Calculated properties

* K2HgSnSe4 (I-42m), (001) surface, 10.4 Å film: HSE06 ionization energy 5.90 eV
* AuIr2Si2 (I4/mmm): BEEF-vdW (remark: doubtful: it includes the strain energy of another functional's geometry) formation energy from the elements -0.44 eV/atom
* CrV2S6 (C2/m), 2D sheet, number of layers: 2: LDA (remark: doubtful: the cells may differ in a second way, such as a distortion that only some of them made, so their differences needn't come from the stated change) D(E) averaged from about 0.2 eV below to about 0.2 eV above EF 0.814 states/eV per atom, spin polarisation near the Fermi level 2.02 %, maximum spin magnetic moment on a single atom 1.925 μ_B
* SnSi11 (Pm), neutral Si vacancy (site 8 of 11), 24-atom cell: AK13 (remark: doubtful) net spin magnetic moment per cell 0.439 μ_B, maximum spin magnetic moment on a single atom 0.238 μ_B